First-principles data

InAl2C (P63/mmc), at 2 GPa by OFR2 -> DOS near EF (about ±0.2 eV) 0.130 states/eV per atom
BiIn2LuTe4 (P2/m) by N12 -> E_form -0.47 eV atom⁻¹